formula & symmetry & functional & cell volume per atom [Å³ per atom] \\
\hline
WCu₄Al₃ & No. 123 & PET-OMat-S (machine-learned potential) & 13 \\